{"compound": "O2Sr", "space_group": "C2/c, no. 15", "system": "+1.5% shear strain between [010] and [001]", "method": "r2SCAN", "remark": "doubtful: the differences between the cells may be largely numerical noise or rounding", "reciprocal of the direction-averaged inverse hole effective mass [mₑ]": 1.831}
{"compound": "Pb3S6Te2Zn5", "space_group": "P3m1, no. 156", "method": "PBEsol", "wavenumber of the lowest-lying optical phonon at the Brillouin zone centre (negative if imaginary) [cm^-1]": -25.57}
{"compound": "Al2MgO6Sn", "space_group": "P-3m1, no. 164", "system": "at 6 GPa", "method": "HSE06+D3", "theoretical minimum direct energy gap [eV]": 1.696, "optical transition energy (median) [eV]": 12.96}
{"compound": "AlY", "space_group": "Pm-3m, no. 221", "method": "optB88-vdW", "c44 [GPa]": 60.93, "Hill-averaged Poisson ratio": 0.282}